DFT results

C2TiV [#59] / PBEsol / bulk modulus 298 GPa
Ga2HgO4 [#62] / r²SCAN / bulk modulus 114 GPa
CsPrZnS3 [Cmcm] / r²SCAN+rVV10 / bulk modulus 30 GPa
N7Si2Ti4 [#164] / r²SCAN / bulk modulus 127 GPa